| Crystal | Space group | Case | Method | Remark | Principal component of A(¹⁷O) with the smallest absolute value [MHz] | Principal component of A(¹⁷O) with the second-largest magnitude [MHz] | Largest-magnitude principal value of the ¹⁷O hyperfine tensor [MHz] | Core-polarization contribution to the ¹⁷O isotropic hyperfine coupling constant [MHz] |
|---|---|---|---|---|---|---|---|---|
| low quartz (silicon(IV) oxide) | - | vanadium dopant on a Si site, charge 0, spin 1/2, about C2 symmetry, nucleus: O with 2 Si at 1.61 Å, 3.99 Å from the atom with the most spin, mean of 2 alike | HSE06 | - | -0.07 | -0.21 | -0.66 | -0.07 |
| monoclinic HfO2 | P21/c | N on O's site next to Si on Hf's site, charge 0, spin 1/2, on the O site with 4 Hf at a mean 2.20 Å, about C1 symmetry, nucleus: O with 1 Si at 1.65 Å and 2 Hf at 2.07 to 2.16 Å, 2.65 Å from the atom with the most spin | HSE06 | this charge is never the stable one | -2.53 | -2.58 | -12.4 | 2.38 |
| sapphire (aluminium oxide) | - | Ge dopant on an Al site, charge 0, spin 1/2, about C3 symmetry, nucleus: O with 3 Al at 1.84 to 1.96 Å and 1 Ge at 1.97 Å, 1.97 Å from the atom with the most spin, mean of 3 alike | HSE06 | this charge is never the stable one | -116 | -116 | -177 | 14.9 |